{"formula": "a-InGaZnO4 (low density, 5.24 g/cc)", "case": "Zn atom (bonded to 4 O; 3.74 Å from the defect) at an O vacancy holding one H (charge +1; as H on metal; the missing O was bonded to 1 In, 1 Ga and 1 Zn; nearest metals In at 2.1 Å, Zn at 2.4 Å, Ga at 3.3 Å, In at 3.5 Å and Zn at 3.7 Å)", "xc": "LAK on r²SCAN geometries", "remark": "such values missed their lab check; a learned potential made the glass; includes a lasting rearrangement of the glass; the sign means little, as η is near 1", "quadrupole coupling C_Q of ⁶⁷Zn [MHz]": 18.2}